Calculated properties

Compound  System  Method  Remark  Result
thermal ALD of CuAl2 on Al/Cu-terminated θ-CuAl2(101) from Cu(acac)2, then AlCl3, then H2  doses: 10 Pa for 2 s then 100 Pa for 10 s then 100 Pa for 10 s, with 5 s purges, acac: acetylacetonate  a mean-field microkinetic model on r²SCAN+rVV10//rev-vdW-DF2 (worse than guessing on published processes)  this model missed its lab check; growth from the precursor alone may be false; the precursor already loosens a ligand as it lands; the model has no sink for the precursor's carbon, so any that stays limits growth; some by-products' volatility is assumed; saturation is unsure, as dense layers rebuild the surface; no growth of CuAl2, with solid Al2O3 favoured; that may be false, as this functional puts deposition too far uphill  net growth per cycle (GPC) of Al at 100 °C 0.00 atoms/nm²; net growth per cycle (GPC) of Cu at 100 °C 0.00 atoms/nm²
thermal ALD of NiAl on Al-terminated NiAl(100) from Ni(tmeda)Cl2, then AlCl3, then H2  doses: 10 Pa for 2 s then 100 Pa for 10 s then 100 Pa for 10 s, with 5 s purges, tmeda: tetramethylethylenediamine  a mean-field microkinetic model on optB88-vdW//rev-vdW-DF2 (worse than guessing on published processes)  this model missed its lab check; growth from the precursor alone may be false; the precursor already loosens a ligand as it lands; the model has no sink for the precursor's carbon, so any that stays limits growth; self-limited growth, off the film's composition  net growth per cycle (GPC) of Al at 200 °C 0.00 atoms/nm²; net growth per cycle (GPC) of Ni at 200 °C 0.21 atoms/nm²; net growth per cycle (GPC) of Al at 300 °C 0.17 atoms/nm²; net growth per cycle (GPC) of Ni at 300 °C 0.52 atoms/nm²